DFT results

With MACE-MPA-0 (machine-learned potential), we obtain for Cu2 Ta3 [I4/mmm] an elastic constant C44 of 60.32 GPa, a Poisson's ratio (Hill average) of 0.371, a longitudinal speed of sound in a polycrystal of 4.447 km/s, a transverse speed of sound in a polycrystal of 2.010 km/s and an elastic Debye temperature of 268.5 K.